At the PBEsol on rescaled r2SCAN geometries level, RhSi in P213 (remark: not checked against measurements) shows a ballistic conductance per cross-sectional area of the bulk crystal for [12̄1] transport at room temperature of 0.101 ×10¹⁵ S/m².